Computed values

Task: estimate the PET-OMat-S (machine-learned potential) result for Mo3TiC4 in P3m1, #156 (remark: without LO-TO splitting).
Answer: highest optical phonon frequency at Γ 672 cm⁻¹

Q: What does DFT (PBE) give for W2Ti in P-3m1, #164?
A: The average DOS within approximately ±0.2 eV of the Fermi level is 1.044 states/eV per atom and the avg. Fermi velocity v_F is 3.774 10⁵ m/s.

Q: What does DFT (LDA) give for Al2ScGaO6 in Pmma, #51 (Pmma chemical order, 67% hetero-pairs) (remark: doubtful: it includes the strain energy of another functional's geometry)?
A: The formation energy is -3.09 eV/atom.

Task: estimate the PBE+D3(BJ) result for GaInPSb in P3m1, #156 (ε_biax = +2.4% in the (0001) plane, all other strains zero).
Answer: E(ε) − E(0) 12.28 meV/atom and average of the two in-plane principal stresses (tension taken as positive) 3.081 GPa

Task: estimate the DFT (r2SCAN) result for TiNiLa2S6 in Fm-3m, #225.
Answer: average DOS within approximately ±0.2 eV of the Fermi level 0.312 states/eV per atom

Task: estimate the SevenNet-0 (machine-learned potential) result for AgGaSn2O6 in R3.
Answer: lowest optical phonon frequency at Γ (imaginary shown as negative) 61.48 cm⁻¹

Task: estimate the DFT (PBEsol) result for Cd3MgO4 in Amm2, #38.
Answer: D_calc 5.605 g/cm³, average nearest-neighbor distance 2.076 Å, a-axis length 3.507 Å, b lattice parameter 8.659 Å, unit cell dimension c 8.303 Å and average nearest-neighbor distance at the 4-coordinate Cd site 2.193 Å

Task: estimate the AM05 result for InSc2N3 in Immm, #71 (ε = -3.6% along [100], all other strain components zero).
Answer: electron effective mass 0.39 m_0